Calculated properties

Within PBEsol, a neutral Sb interstitial in Ba₄Sb₃ [#220] (calculated in a cell of 28 atoms) is found to have a D(E) averaged from about 0.4 eV below to about 0.4 eV above EF of 0.529 states/eV per atom.

HfZrPd2Ge2 [Cm] was studied in PBEsol, where its D(E) averaged from about 0.4 eV below to about 0.4 eV above EF equals 0.279 states/eV per atom and its mixing enthalpy with respect to P63mc ZrPdGe and P63mc HfPdGe equals -1.112 meV/atom.

Ca2Pd3Zn [R-3m] was studied in LDA, where its D(E) averaged from about 0.4 eV below to about 0.4 eV above EF equals 0.336 states/eV per atom.

A neutral Al interstitial in La₂Ir₃PdAl₄ [#115] (calculated in a cell of 40 atoms) was studied in PBEsol, where its D(E) averaged from about 0.4 eV below to about 0.4 eV above EF equals 0.605 states/eV per atom.

Within r²SCAN+D3(BJ), ordered NbTe₀.₇₅Se₀.₂₅S [#6] is found to have a D(E) averaged from about 0.4 eV below to about 0.4 eV above EF of 0.744 states/eV per atom.

Within LDA, Ta₃Ir [#223] is found to have a D(E) averaged from about 0.4 eV below to about 0.4 eV above EF of 0.569 states/eV per atom.

As incorporated on the Ge sublattice (next to 4 Si) in Sn₃Ge₂Si₇ [#8] (1/6 substitution) was studied in HSE06, where its D(E) averaged from about 0.4 eV below to about 0.4 eV above EF equals 0.167 states/eV per atom.

Within PBEsol, a neutral Pt vacancy in RuPt [R-3m] (32-atom cell) is found to have a D(E) averaged from about 0.4 eV below to about 0.4 eV above EF of 1.251 states/eV per atom.